Calculated properties

Compound & Symmetry & Case & Theory & Remark & Result & measured \\
\hline
CaK$_{2}$S$_{4}$Sn & P2/m, no. 10 & - & r2SCAN & - & volume 25.2 Å³ per atom & - \\
ordered Ga$_{0.75}$Al$_{0.25}$Sb$_{0.25}$As$_{0.75}$ & Pmm2, no. 25 & - & GFN1-xTB (tight binding) & - & volume 24.5 Å³ per atom & - \\
AlSb & - & - & PET-OMat-S (machine-learned potential) & - & mean lattice thermal conductivity at 300 K 38.68 W/(m K); mean lattice thermal conductivity at 300 K with a single isotope of each element 39.75 W/(m K) & thermal conductivity 0.57 W/(cm K) (cubic, 300 K) \\
LuScB2O6 & R-3 & - & HSE06 & - & calculated band gap 6.59 eV & - \\
TaW2Ru & C2/m & - & HSE06 & - & calculated band gap 0.00 eV & - \\
CsK2Ag2H5 & C2/m & - & PBEsol & - & formation energy 0.11 eV per atom & - \\
F$_{6}$PbPd & R$\bar{3}$, no. 148 & +2% equibiaxial strain in (0001), other strain components zero & PBEsol & - & static dielectric constant 9.6 & - \\
NbO$_{7}$Sc$_{2}$Si & Cm, no. 8 & - & HSE06 & doubtful: a missing or small moment may come from starting with too little spin, or none & calculated band gap 0.00 eV & - \\